Computed values

tetragonal NiZrSiP (space group P4/nmm, tetragonal) was studied in r2SCAN, where its cell volume per atom equals 14.7 Å3/atom. TaNb2Ge6 (space group C222) was studied in r2SCAN, where its imaginary part of the interband dielectric function at 3 eV equals 26 and its imaginary part of the interband dielectric function at 5 eV equals 16.